Calculated properties

pristine NiSi(010) in the Pnma setting with b as the smallest lattice parameter, I atom (bonded to Si of the surface) of reacted HfI4 (split into HfI2 (on Ni and Si), I (on Ni) and I (on Si)), coverage 0.89 per nm² | PBEsol ΔSCF on r²SCAN+rVV10 geometries (remark: not checked against measurements; the thin slab distorts; the surface is metastable, as it has a lower form; other products may be lower) | ΔBE(I 3d5/2) vs. I bonded to Hf in HfI4(g) (adsorbate-free surface work function Φ added) -2.29 eV
clean TiN(100) surface, I atom (bonded to H, and to Ti of the surface) of intact adsorbed HI, coverage 0.86 per nm² | PBEsol ΔSCF on r²SCAN+rVV10 geometries (remark: not checked against measurements; at best metastable, as a reacted form is lower) | ΔBE(I 3d5/2) vs. I bonded to H in HI(g) (adsorbate-free surface work function Φ added) -3.45 eV
clean Rh(111), I atom (bonded to 3 Rh of the surface) of reacted HI (split into I (on Rh) and H (on Rh)), coverage 1.01 per nm² | RPBE ΔSCF on r²SCAN+rVV10 geometries (remark: not checked against measurements; other products may be lower) | ΔBE(I 3d5/2) vs. I bonded to H in HI(g) (adsorbate-free surface work function Φ added) -2.81 eV
SiO2 (amorphous, 4.1 surface OH per nm²), I atom (in I2Ti; bonded to Ti; one of 2 alike) of the adsorbed product of the step O-H* + O-TiI3* → (O)2TiI2* + HI (earlier: TiI4 binds at O-H and loses I as HI), coverage 0.69 per nm² | PBEsol ΔSCF on r²SCAN+rVV10 geometries (remark: not checked against measurements; one small patch, and a learned potential made the glass; the surface is metastable, as it has a lower form; the product may have lower forms) | core-level I 3d5/2 binding-energy shift (relative to I bonded to Ti in gaseous titanium tetraiodide) -0.58 eV
hydroxylated monoclinic HfO2(-111), with 2.3 terminal OH and 2.3 bridging OH per nm², I atom (bonded to Hf of the surface; accepting 2 H bonds from O) of reacted SiI4 (split into I3Si (on Hf and O) and I (on Hf)), coverage 0.76 per nm² | r²SCAN ΔSCF on r²SCAN+rVV10 geometries (remark: not checked against measurements; other products may be lower) | I 3d5/2 BE shift (reference: I attached to Si in SiI4 vapor) -2.91 eV | I 3d5/2 BE shift, initial-state part (reference: I bonded to Si in gas-phase SiI4) -1.96 eV | final-state relaxation contribution to the I 3d5/2 chemical shift from iodine bonded to silicon in the free SiI4 molecule -0.95 eV
pristine CoSi2(111) terminated by a complete Si–Co–Si triple layer, I atom (bonded to Ti, and to Co and Si of the surface; one of 2 alike) of intact adsorbed TiI4, coverage 0.91 per nm² | PBEsol ΔSCF on r²SCAN+rVV10 geometries (remark: not checked against measurements; partly dissociated, with a bond stretched by over 18%; at best metastable, as a reacted form is lower) | core-level I 3d5/2 binding-energy shift (relative to I bonded to Ti in gaseous titanium tetraiodide, after adding the adsorbate-free surface's work function) -1.19 eV
bare GaAs(110), I atom (bonded to Ga of the surface) of reacted SiH2I2 (split into H2ISi (on As) and I (on Ga)), coverage 0.74 per nm² | PBEsol ΔSCF on r²SCAN+rVV10 geometries (remark: not checked against measurements; other products may be lower) | I 3d5/2 BE shift (reference: I attached to Si in SiH2I2 vapor) -2.70 eV